DFT results

compound & space group & lab value & functional & electronic DOS in a window of about ±0.2 eV centered on the Fermi energy [states/eV per atom] & mean Fermi speed [10⁵ m/s] & degree of spin polarisation around E_F [%] & largest single-site spin moment (m_max) [μB] & total energy with respect to the CuPt structure type [meV atom⁻¹] \\
\hline
CoPt & Pm-3m, #221 & CoPt (CuAuI type, P4/mmm): ordered moment 1.6 μB (for Co, ordered) & DFT-PBE & 1.678 & 2.378 & -87.41 & 1.993 & 118.5 \\